First-principles data

Task: estimate the PBEsol result for the (100) Zn₃Cd₂S₂Se₃ surface (space group Imm2, #44) (4.0 Å thin film).
Answer: electron affinity (EA) 3.6 eV

Q: What does HSE12s give for the (110) BiAuSr₂ surface (space group Fm3̄m, #225) (5.6 Å thin film)?
A: The electron affinity (EA) is 2.7 eV.